1. β-Ga2O3 (C2/m) with Se on 4.17% of the Ga sites (1.6×10²¹ cm⁻³), periodic array of neutral dopants, site beside 4 O, at the undoped r2SCAN lattice, site symmetry m, no spin-orbit coupling: LAK on r²SCAN geometries (remark: not checked against measurements; another form is close in energy, and other methods may prefer it) mean energy of the majority-spin Se p level in the conduction band (above the valence band edge) 4.97 eV, bottom of the majority-spin Se p level in the conduction band (above the valence band edge) 4.49 eV, top of the majority-spin Se p level in the conduction band (above the valence band edge) 5.56 eV, filling of the majority-spin Se p level in the conduction band 0.0 %, share on Se of the majority-spin Se p level in the conduction band 40 %